DFT results

2H-MoSe2, Ag replacing Mo (Ag(Mo)), atoms exchanged with reservoirs of the pure elements / hybrid DFT (HSE06) (remark: not converged with the cell's size; a hybrid suits this metal reservoir poorly; not checked against measurements) / formation energy with Fermi level at valence band top (charge +1) 5.78 eV
hexagonal La2O3 (space group P-3m1), Al on La's site next to Ge on La's site, charge 0, spin 1/2, about C1 symmetry, nucleus: O with 1 Ge at 1.83 Å, 1 Al at 1.86 Å and 2 La at 2.63 to 2.64 Å, 1.83 Å from the atom with the most spin / PBEsol on HSE06 geometries (remark: this charge is never the stable one) / isotropic ¹⁷O hyperfine coupling a -56.3 MHz / axial ¹⁷O hyperfine coupling b (A∥ = a + 2b) -12.2 MHz / quadrupole coupling eQVzz/h of ¹⁷O -4.67 MHz / net spin on the atom (in its Voronoi cell) 0.078 electrons
amorphous SiO2 slab carrying 4.1 F atoms per nm² of surface, etch step (*O)SiF3 + HCl(g) → *OH + SiClF3(g) (HCl breaking the last Si-O back bond; once the site has reacted with 2 HF), initial d(Si-F) = 1.56, 1.57, 1.57 Å and d(Si-O) = 1.60 Å at the reacting Si, 1.60 Å bond broken, cell area 1.45 nm² / transition-state theory on rev-vdW-DF2//r2SCAN+rVV10 (remark: r2SCAN+rVV10 missed its lab check on barriers; one patch of a glass that a learned potential made; one site of one small amorphous model; the surface is metastable, as it has a lower form) / log10 of the rate of crossing the barrier in s⁻¹ (from the gas at 1 Torr, per free site, 25 °C) -16.9 / log10 of the rate of crossing the barrier in s⁻¹ (from the gas at 1 Torr, per free site, 250 °C) -8.9 / log10 of the rate of crossing the barrier in s⁻¹ (from the gas at 1 Torr, per free site, 600 °C) -4.5 / log10 of the rate constant of crossing the barrier in s⁻¹ (from the adsorbed state, 25 °C) -9.7 / log10 of the rate constant of crossing the barrier in s⁻¹ (from the adsorbed state, 250 °C) -0.4
bare WC(0001), ending in W, ordered monolayer of the phosphonic acid C12H27O3P (R-PO(OH)2 → RPO3H* + ½ H2, R = dodecyl) / r2SCAN+rVV10 on rev-vdW-DF2 geometries (remark: not checked against measurements; a small difference, which magnifies errors) / reaction energy per added molecule (on going from 3.42 to 3.90 per nm², negative if favourable) -4.8 eV / reaction energy per added molecule (on going from 3.90 to 4.55 per nm², negative if favourable) -5.5 eV